When argyrodite Li6PO5Br (+1.5% (001) biaxial strain) is calculated with PBEsol (remark: doubtful), the m_h* (harmonic average over directions) is 2.454 m_0.